First-principles data

amorphous gallium zinc oxide with an atomic Ga:Zn ratio of 1:2, Ga atom (bonded to 4 O at 1.79 to 1.92 Å), defect-free, quenched sample 2
functional: HSE06 on r2SCAN geometries
remark: such values missed their lab check; a learned potential made the glass
quadrupole coupling C_Q of ⁷¹Ga: 20.2 MHz

Al [Fm-3m, #225], Co_Al at the ISF on the (111) plane
functional: r2SCAN
distance from Co to its nearest atom (on the site nearest the fault plane): 2.673 Å
distance from Co to its nearest atom (far from the fault): 2.731 Å
relaxation volume (far from the fault): -10.7 Å³

formation of AlH* and hfac* from AlH(hfac)* on the Rh(111) substrate, hfac: hexafluoroacetylacetonate
functional: rev-vdW-DF2
remark: this method puts whole depositions too far uphill
reaction energy (each species adsorbed separately): 1.37 eV

gas-phase reaction BiH2(NiPr2) → BiH + HNiPr2
functional: r2SCAN-D4//PBE0-D3(BJ)
remark: not checked against measurements; the products need a change of spin
activation enthalpy at 298 K (one step): 116.4 kJ/mol

amorphous InGaZnO_x (In/Ga/Zn molar ratio 2/1/1), O atom (bonded to 1 In, 1 Ga and 2 Zn; 3.28 Å from the defect) at an O vacancy (charge 0; the missing O was bonded to 1 In and 2 Ga; nearest metals In at 1.5 Å, Ga at 1.7 Å, Ga at 2.8 Å, Zn at 3.2 Å and Zn at 3.3 Å)
functional: r2SCAN
remark: not checked against measurements; a learned potential made the glass; with the core hole its sign may differ
initial-state O 1s binding-energy shift (relative to its element's mean in the defect-free film): 0.15 eV
initial-state O 1s binding-energy shift (relative to the same atom without the defect): 0.08 eV

gas-phase reaction B(CF3)Cl2 → B(CF3)Cl + Cl
functional: r2SCAN-D4//PBE0-D3(BJ)
remark: not checked against measurements
bond dissociation enthalpy at 298 K: 498.7 kJ/mol

a parallel bilayer of HfSe2 on GaSe in AbbA BcA stacking, sites lettered from the bottom, anions in capitals, strained to a common lattice
functional: rev-vdW-DF2 with spin-orbit coupling
remark: not checked against measurements
valence band maximum relative to the vacuum above (at Γ): -5.555 eV
share of the valence band maximum on layer 1 from the bottom: 1 %
share of the valence band maximum on layer 2 from the bottom: 99 %
conduction band minimum relative to the vacuum above (at M): -5.168 eV
share of the conduction band minimum on layer 1 from the bottom: 1 %
share of the conduction band minimum on layer 2 from the bottom: 99 %

CuAl [C2/m, #12], random vacancies on the Al sublattice, 12.0 per 100 lattice sites, or 24% of the Al sites
functional: PBEsol
remark: the lattice partly rebuilt itself on relaxing; a cell changed shape, which a film might not allow; not fully relaxed
root-mean-square displacement of the atoms from their lattice sites: 1.06 Å
largest principal strain against the perfect crystal at equal volume (in any cell, uncertain by up to 2 points): 10.3 %

clean Mo(110) surface, tricarbonyl(trimethylenemethane)ruthenium adsorbed on a full inhibitor layer of aniline (bound by aniline → C6H6N* + ½ H2; 2.6 per nm²), 1.54 nm² cell
functional: rev-vdW-DF2//r2SCAN+rVV10
remark: not checked against measurements
molecular adsorption energy (negative if bound): -0.43 eV

amorphous InGaZnO_x (In/Ga/Zn molar ratio 1/1/2), O atom (bonded to 1 In and 3 Zn; 3.31 Å from the defect) at an O vacancy holding one H (charge -1; as H on metal; the missing O was bonded to 1 In, 1 Ga and 2 Zn; nearest metals Zn at 2.1 Å, In at 2.3 Å, Zn at 2.3 Å, Ga at 2.5 Å and Ga at 3.4 Å)
functional: r2SCAN
remark: not checked against measurements; a learned potential made the glass; metals trap two of the electrons, and in HSE06 such forms are almost never as stable as charge +1; includes a lasting rearrangement of the glass; without the cell's charged background, about 0.2 eV higher per unit of positive charge; with the core hole its sign may differ
initial-state O 1s binding-energy shift (relative to its element's mean in the defect-free film): -0.05 eV
initial-state O 1s binding-energy shift (relative to the same atom without the defect): 0.39 eV

cubic Sc2O3 [Ia-3, #206], F_O, in its lowest form at each charge
functional: HSE06
remark: not checked against measurements
relaxation volume (charge +1, Fermi level at the valence band top): 1.3 Å³
relaxation volume (charge +1, Fermi level at the conduction band bottom): 2.6 Å³
slope of the formation energy with tensile biaxial strain in the (001) plane (charge +1, Fermi level at the valence band top, minimum over orientations): -20 meV/%
slope of the formation energy with tensile biaxial strain in the (001) plane (charge +1, Fermi level at the valence band top, maximum over orientations): -9 meV/%
slope of the formation energy with tensile strain under uniaxial stress along [110] (charge +1, Fermi level at the valence band top, minimum over orientations): -11 meV/%
slope of the formation energy with tensile strain under uniaxial stress along [110] (charge +1, Fermi level at the valence band top, maximum over orientations): 4 meV/%

Si-terminated PtSi(011) slab (axes b < a < c) carrying adsorbed CH2NCH2
functional: RPBE//rev-vdW-DF2
remark: the same calculation in rev-vdW-DF2 missed its lab check
formation energy (against CH4(g), NH3(g) and H2(g)): 2.99 eV

OH-covered bixbyite-type Y2O3(111) with 3.1 nm⁻² bridge-bonded OH, after one-for-one Cl-for-OH exchange of 0.5 OH nm⁻², 1.94 nm² cell
functional: r2SCAN+rVV10
remark: from a provisional projection
mean ICOHP of the intact back bonds to O before the modification (surface Y bonded to 1 Cl of the added atoms): -3.66 eV
mean ICOHP of the intact back bonds to O after the modification (surface Y bonded to 1 Cl of the added atoms): -3.73 eV

neutral K atom interacting with a neutral Se atom in vacuum, lowest electronic state found, classical scattering by the repulsive part of the potential, by centre-of-mass energy
functional: scalar-relativistic r2SCAN
remark: not checked against measurements
momentum-transfer cross section (at 100 eV): 4.01 Å²
momentum-transfer cross section (at 300 eV): 2.36 Å²
momentum-transfer cross section (at 1000 eV): 1.14 Å²
momentum-transfer cross section (at 3000 eV): 0.555 Å²

gaseous triethylaluminium (AlEt3), C atom (bonded to 2 H, C and Al; one of 3 alike), isolated molecule
functional: PBEsol ΔSCF on r2SCAN+rVV10 geometries
remark: its lab check passed, but lacked some of these elements
core-level C 1s binding energy (from the vacuum level, calibrated to one measured line): 289.48 eV
core-level C 1s binding-energy shift (relative to C bonded to 4 H in gaseous CH4): -1.36 eV

H-terminated GaP(001)-(2×2), reaction AsH3(g) + H* → AsH2* + H2(g) (exchange with a surface group; the molecule's H atom bonds to the surface group's H atom, and the rest of the molecule stays on the surface) at a surface P atom, one H on each dimer, 1.18 nm² cell
functional: rev-vdW-DF2//r2SCAN+rVV10
remark: not checked against measurements
activation barrier (from the adsorbed state): 1.21 eV
transition-state energy (relative to the separated reactants): 0.96 eV
reverse barrier (from the adsorbed products): 0.71 eV
overall barrier (largest rise from any state to a later one, desorption included): 1.21 eV

gaseous GaF3(SMe2), name: (dimethyl sulfide)trifluorogallium
functional: r2SCAN-D4//ωB97X-D3(BJ)
remark: not checked against measurements
vertical ionization energy: 10.59 eV
adiabatic ionization energy (the cation is in loosely held pieces): 9.46 eV
adiabatic electron affinity (the anion is in loosely held pieces): 1.25 eV
anion vertical detachment energy (the anion is in loosely held pieces): 4.56 eV

beta-Si3N4 [P63/m], interstitial Si, in its lowest form at each charge
functional: HSE06
remark: not checked against measurements
relaxation volume (charge +1, Fermi level at the valence band top): 4.2 Å³
relaxation volume (charge +1, Fermi level at the conduction band bottom): 6.4 Å³

Pca2_1 ZrO2:Ge with 3.12% Ge on the cation sublattice and 3.12% uncompensated O vacancies on the O sublattice, stress-free, one quasi-random Zr31GeO62 cell, single domain, axis 1 the long one and 3 along the polarization as counted from fluorite
functional: LDA
remark: not checked against measurements
elastic constant C44: 81 GPa
elastic constant C55: 86 GPa
elastic constant C66: 115 GPa

amorphous InGaZnO_x (In/Ga/Zn molar ratio 2/2/1), In atom (bonded to 5 O; 3.19 Å from the defect) at interstitial H (charge -1; as a hydroxyl; nearest metals In at 2.5 Å, In at 2.7 Å, Ga at 2.8 Å, In at 2.8 Å and In at 2.9 Å)
functional: r2SCAN
remark: such values missed their lab check, which had only other elements; a learned potential made the glass; metals trap two of the electrons, and in HSE06 such forms are almost never as stable as charge +1
quadrupole coupling C_Q of ¹¹⁵In: -68 MHz
field-gradient asymmetry η: 0.83

sinoite (Si2N2O), V_O, in its lowest form at each charge
functional: DD-r2SCAN
remark: not checked against measurements
relaxation volume (charge +2, Fermi level at the valence band top): 3.1 Å³
relaxation volume (charge +2, Fermi level at the conduction band bottom): 23.3 Å³
slope of the formation energy with tensile biaxial strain in the (001) plane (charge +2, Fermi level at the valence band top): -24 meV/%
slope of the formation energy with tensile strain under uniaxial stress along [100] (charge +2, Fermi level at the valence band top): 71 meV/%

gas-phase dissociation GeH2(NHMe2) → GeH2 + HNMe2
functional: ωB97M-V//ωB97X-D3(BJ)
remark: not checked against measurements
bond dissociation energy at 0 K: 1.16 eV

T-phase (P42/nmc) ZrO2 (110) film with 6 layers of metal ions and vacuum on both sides, indexed on a 3.6 × 3.6 × 5.2 Å cell, with 2 HF taken up on each face per 26 Å² cell
functional: r2SCAN+rVV10
remark: not checked against measurements
surface energy (mean of both faces, relative to the crystal and free HF at 0 K): -1.0 J/m²
energy relative to the bulk monoclinic (P21/c) phase and free HF at 0 K: -215.0 meV per cation
energy of the crystal that it was cut from relative to the bulk monoclinic (P21/c) phase: 60.9 meV per cation
energy change from the bare film (per HF taken up, negative if favorable): -2.592 eV

the reaction CH3NH* → CH2NH* + H* on Al-terminated Al3Ti(110)
functional: harmonic transition-state theory on r2SCAN+rVV10//rev-vdW-DF2
remark: the same calculation in rev-vdW-DF2 missed its lab check on barriers
log10 of the forward rate constant in s⁻¹ (200 °C): -2.3
log10 of the forward rate constant in s⁻¹ (300 °C): 0.2
log10 of the forward rate constant in s⁻¹ (400 °C): 2.1
log10 of the backward rate constant in s⁻¹ (300 °C, per site at unit coverages): 8.0